Computed values

Ga4Co2Mn (No. 123), neutral B interstitial, periodic cell with 28 atoms | DFT (r2SCAN) | largest shift of a host atom 0.869 Å
Pd3Fe (No. 194), neutral B interstitial, periodic cell with 24 atoms | DFT (r2SCAN) | largest shift of a host atom 0.121 Å
NbVI6 (P-31m), neutral Li interstitial, 24-atom cell | r2SCAN+D3(BJ) | largest shift of a host atom 0.059 Å
Ir3InAl2 (P4/mmm), neutral N interstitial, 24-atom cell | DFT (r2SCAN) | largest shift of a host atom 0.166 Å
MgO (No. 72), neutral H interstitial, periodic cell with 48 atoms | DFT (r2SCAN) | largest shift of a host atom 0.230 Å
In2La6C (No. 225), neutral In-on-La antisite defect, periodic cell with 36 atoms | DFT (r2SCAN) | largest shift of a host atom 0.290 Å
Al6As5Sb (No. 21), neutral Al self-interstitial, periodic cell with 24 atoms | DFT (r2SCAN) | largest shift of a host atom 0.142 Å
PtMn3N (No. 115), neutral O interstitial, periodic cell with 40 atoms | DFT (r2SCAN) | largest shift of a host atom 0.230 Å
NaBiHf2O6 (C2/m), neutral O vacancy (3-fold site), 30-atom cell | DFT (r2SCAN) | largest shift of a host atom 1.079 Å
BaGa (R-3m), neutral Ba interstitial, 28-atom cell | DFT (r2SCAN) | largest shift of a host atom 0.357 Å
KGeO6I (No. 149), neutral O self-interstitial, periodic cell with 27 atoms | hybrid DFT (HSE06) | largest shift of a host atom 0.782 Å
RhCu2Se4 (No. 10), neutral N interstitial, periodic cell with 28 atoms | DFT (r2SCAN) | largest shift of a host atom 0.963 Å